Simulation summary

Crystal; Theory; Remark; Height of the Te atom above the outermost atomic plane (q = 0) [angstrom]; Te Bader charge, charge state 0 [e]; Total magnetic moment (spin only) in charge state -1 [μB]; Shortest Te–S bond length, charge state -1 [angstrom]; Height of the Te atom above the outermost atomic plane (q = -1) [angstrom]; Te Bader charge, charge state -1 [e]
Te_ad on free-standing ML 2H-WS2; HSE; such sites, shapes and spins missed their lab check; 2.32; 0.04; 1; 2.48; 2.52; -0.28